Simulation summary

BLYP gives LaBiRu2O6 in R3 a magnetic moment per atom of 0.19 Bohr magnetons per atom.